DFT results

crystal  case  theory  remark  smallest bonded C–H distance [angstrom]  max. C-H bond distance [angstrom]  bond length d(C-N) [angstrom]  height above the topmost non-hydrogen atom of the adsorbate-free surface [angstrom]
fluorinated m-HfO2(001) with 7.6 bridging F/nm²  C atom (bonded to 3 H and N; one of 6 alike) of intact adsorbed HfCp(NMe2)3, 0.95 nm⁻² coverage  r²SCAN+rVV10  one of several forms of this termination; the surface is metastable, as it has a lower form  1.08  1.10  1.46  2.8
α-cristobalite SiO2(101) with 4.9 F per nm²  C atom (bonded to 3 H and N; one of 8 alike) of intact adsorbed Sn(NMe2)4, coverage 0.61 per nm²  r²SCAN+rVV10  -  1.09  1.10  1.45  4.5